Calculated properties

Q: What does r²SCAN give for the Ir-Cu-Al compound IrCu2Al3 (P-3m1)?
A: The E_form is -0.53 eV atom⁻¹.

Q: What does MACE-MPA-0 (machine-learned potential) give for the rubidium lead phosphide Rb4PbP2 (R-3m)?
A: The E_form is -0.13 eV atom⁻¹.

Q: What does PET-OMAD-S (machine-learned potential) give for the Ti-Ta-Mo compound Ti2TaMo3 (Cmmm)?
A: The E_form is -0.09 eV atom⁻¹.

Q: What does rSCAN give for Sr2CaBN3 (P4/mmm) (remark: doubtful: it includes the strain energy of another functional's geometry)?
A: The E_form is -1.12 eV atom⁻¹.

Q: What does PET-MAD-S 1.6 (machine-learned potential) give for the Sc-Ti compound ScTi5 (P-62m)?
A: The E_form is 0.04 eV atom⁻¹.

Task: estimate the r²SCAN result for the hafnium platinum oxide HfPt2O6 (P-31m).
Answer: E_form -1.66 eV atom⁻¹

Q: What does TM give for the Sr-Y-Zn-Ga compound SrYZn2Ga2 (P-3m1) (remark: doubtful: it includes the strain energy of another functional's geometry)?
A: The E_form is -0.50 eV atom⁻¹.

Q: What does GGA-PBEsol give for BaCaCO3F2 (P6_3/mmc)?
A: The E_form is -2.92 eV atom⁻¹.